PET-MAD-S 1.6+D3(BJ) (machine-learned potential) gives rhombohedral Ba2AuP (R-3m) an elastic constant C44 of 23.47 GPa, a Poisson's ratio (Hill average) of 0.281, a longitudinal speed of sound in a polycrystal of 3.175 km/s, a transverse speed of sound in a polycrystal of 1.753 km/s and an elastic Debye temperature of 177.0 K.
DFT (PBEsol) gives rhombohedral In3GaAlSb5 (R3m) an elastic constant C44 of 20.82 GPa, a Poisson's ratio (Hill average) of 0.285, a Vickers hardness (empirical estimate) of 3.473 GPa, a longitudinal speed of sound in a polycrystal of 3.765 km/s, a transverse speed of sound in a polycrystal of 2.063 km/s and an elastic Debye temperature of 215.1 K.